Calculated properties

According to r2SCAN on HSE06 geometries, Sn on Hf's site next to interstitial O in monoclinic HfO2 in P21/c (charge -1, spin 1/2, about C1 symmetry, nucleus: O with 1 O at 2.04 Å and 3 Hf at 2.08 to 2.20 Å, 2.04 Å from the atom with the most spin) (remark: this charge is never the stable one) has a quadrupole coupling eQVzz/h of ¹⁷O of -3.94 MHz and a net spin on the atom (in its Voronoi cell) of 0.374 electrons.